Computed values

## bare Ge(100) slab with p(2×2) dimer buckling, surface Ge atom (bonded to 4 Ge, and to W of the adsorbate; 1.9 Å below the adsorbate-free surface's top heavy atom) beside the adsorbed product of the step WF5* → WF4* + F* (earlier: WF6 dissociates at its bond to F), areal coverage of 0.78 per square nanometer
r²SCAN on r²SCAN+rVV10 geometries results
remark: the product may have lower forms; less sure, as electrons probably drifted into a level that the hole pulls down
Bader charge of Ge (with the core hole, counting its charge): -0.50 e

## a 5-atom Zn cluster on bare β-Si3N4(0001), unreacted with the surface
DFT-PBEsol results
remark: the same calculation in r2SCAN+rVV10 missed its lab check; the surface is metastable, as it has a lower form
energy of the heaped or upright form less the flat-lying form: 0.50 eV

## hydroxylated wurtzite ZnO(0001), with 5.6 bridging OH per nm², reaction O-ZnEt* + H2O2 → O-Zn(OEt)* + H2O (oxidant's insertion; following O-H* + ZnEt2 → O-ZnEt* + C2H6; the grafted Zn is bonded to one O and one OH of the surface), 1.08 nm² cell
r²SCAN+rVV10 results
remark: other bonds change too; the polar slab has an unscreened field; the saddle covers only a later part of the step
zero-point correction to the activation barrier (from the start of the path): -0.11 eV
zero-point correction to the transition-state energy (relative to the separated reactants): 0.05 eV

## anatase titanium(IV) oxide (space group No. 141), Y_{Ti}, charge 0, spin 1/2, about C2v symmetry, nucleus: Y with 6 O at 2.12 to 2.33 Å, part of the defect, 2.33 Å from the atom with the most spin
DFT-HSE06 results
remark: a lower, rearranged state exists; the isotropic part lacks core polarization
isotropic ⁸⁹Y hyperfine coupling a: 4.67 MHz
axial ⁸⁹Y hyperfine coupling b (A∥ = a + 2b): -0.53 MHz